compound & space group & system & functional & result \\
\hline
U$_{3}$Fe$_{2}$Si$_{7}$ & P2/m & substitutional La impurity at the U site (La$_\text{U}$) (next to 2 Fe and 12 Si), 1 in 6 & PET-OMat-S (machine-learned potential) & substitutional energy 0.78 eV \\
URuGa & P-62m & - & DFT-PBEsol & volume per atom 17.5 A^3/atom \\
Mg3SSe2 & Immm & (010) surface, 10.7 Å film & DFT-r2SCAN & VBM depth below vacuum 5.44 eV \\
YAlGeO$_{5}$ & Pbam & substitutional Pb impurity at the Al site (Pb$_\text{Al}$), 1 in 4 & optPBE-vdW & computed maximum gap around the Fermi energy 1.891 eV; computed energy separation between the highest filled and lowest empty states 0.000 eV \\